At the r²SCAN with a full core hole level, an O atom (neighbours Zn at 1.92 Å (which has 4 O), Zn at 2.03 Å (4 O), In at 2.09 Å (6 O), In at 2.28 Å (6 O); 1.77 Å from the defect) at an O vacancy (charge +2; the missing O was bonded to 1 In, 1 Ga and 2 Zn; nearest metals Zn at 1.6 Å, In at 2.3 Å, Zn at 2.3 Å, Ga at 2.7 Å and In at 3.4 Å) in InGaZnO<sub>4</sub> (amorphous, quench rate = 270 K/ps) (1 eV broadening, energies calibrated against the measured ZnO peak) (remark: not checked against measurements; a learned potential made the glass) shows an O K-edge absorption intensity at the top of peak 1 of 3 (as a cross section) of 1.06 Mb, a maximum cross-section σ<sub>max</sub> of O K-edge absorption peak 2 of 3 of 0.84 Mb and an absolute height of the 3rd of 3 oxygen K-edge absorption peaks of 0.39 Mb.